Simulation summary

Ru2AgSn4 (space group R-3m) | PET-MAD-S 1.6 (machine-learned potential) (remark: without LO-TO splitting) | ω_max(Γ): 192 1/cm
C2Cl16Si6 (space group P-1), at 4.5 GPa | HSE06+D3(BJ) (remark: without LO-TO splitting) | ω_max(Γ): 943 1/cm
Pb2CdSnSe4 (space group R-3m) | DFT (PBEsol) (remark: without LO-TO splitting) | ω_max(Γ): 156 1/cm
PdNi2In (space group P4/mmm) | PET-OMat-S (machine-learned potential) (remark: without LO-TO splitting) | ω_max(Γ): 228 1/cm
Ga3BP2Sb2 (space group Cm) | SevenNet-l3i5 (machine-learned potential) (remark: without LO-TO splitting) | ω_max(Γ): 611 1/cm
Cu10AlCo (space group P-62m) | MACE-MPA-0 (machine-learned potential) (remark: without LO-TO splitting) | ω_max(Γ): 284 1/cm
Ga7AlSe8 (space group P3m1) | rVV10 (remark: without LO-TO splitting) | ω_max(Γ): 391 1/cm
RhCu6 (space group Fmmm) | DFT (PBEsol) (remark: without LO-TO splitting) | ω_max(Γ): 261 1/cm
Zr3C2N (space group Immm) | PET-OMAD-S (machine-learned potential) (remark: without LO-TO splitting) | ω_max(Γ): 608 1/cm
VPt2SSe5 (space group P3m1) | rVV10 (remark: without LO-TO splitting) | ω_max(Γ): 295 1/cm
TiGa7 (space group Fm-3m) | DFT (PBEsol) (remark: without LO-TO splitting) | ω_max(Γ): 210 1/cm
UReB3 (space group P63/mmc), +2.4% uniaxial strain along [11-20], other dimensions held | MACE-MPA-0 (machine-learned potential) (remark: without LO-TO splitting) | ω_max(Γ): 825 1/cm
Cd3Hg3TeS3Se2 (space group Cm) | SevenNet-l3i5 (machine-learned potential) (remark: without LO-TO splitting) | ω_max(Γ): 251 1/cm
LiAgAl2Se4 (space group I-4) | HISS (remark: without LO-TO splitting) | ω_max(Γ): 379 1/cm
Na2BaBe2F8 (space group R-3m) | PET-MAD-S 1.6 (machine-learned potential) (remark: without LO-TO splitting) | ω_max(Γ): 852 1/cm
PbMn5S6 (space group P3m1) | PET-OMat-S (machine-learned potential) (remark: without LO-TO splitting) | ω_max(Γ): 296 1/cm
Tl2NiH4 (space group I4/mmm) | DFT (PBEsol) (remark: without LO-TO splitting) | ω_max(Γ): 1804 1/cm
Al3N2As (space group I-4m2), +1.5% isotropic strain within the (001) plane | DFT-LDA (remark: without LO-TO splitting) | ω_max(Γ): 636 1/cm
Ni2SiGe (space group Fm-3m), pressurized to 4 GPa | r2SCAN meta-GGA (remark: without LO-TO splitting) | ω_max(Γ): 240 1/cm
CoFe8Pt3 (space group P2/m) | DFT (PBEsol) (remark: without LO-TO splitting) | ω_max(Γ): 287 1/cm
Li2HfBr6 (space group P-31m) | vdW-DF (remark: without LO-TO splitting) | ω_max(Γ): 264 1/cm
HfGe7N8O4 (space group Imm2) | MACE-MPA-0 (machine-learned potential) (remark: without LO-TO splitting) | ω_max(Γ): 936 1/cm
Mn2CuC (space group R-3m) | PET-OMat-S (machine-learned potential) (remark: without LO-TO splitting) | ω_max(Γ): 613 1/cm
Mg2Co5O7 (space group Imm2) | rigid-ion Morse (force field) (remark: without LO-TO splitting) | ω_max(Γ): 659 1/cm